According to PBEsol on HSE06 geometries, O on N's site next to S on N's site in wurtzite AlN (space group P63mc) (charge +1, spin 1/2, about C1 symmetry, nucleus: Al with 4 N at 1.88 to 1.91 Å, 3.25 Å from the atom with the most spin) (remark: this charge is never the stable one; the isotropic part lacks core polarization) has an a_iso(²⁷Al) of 34.4 MHz and a ²⁷Al anisotropic hyperfine constant b (A∥ = a + 2b) of 1.37 MHz.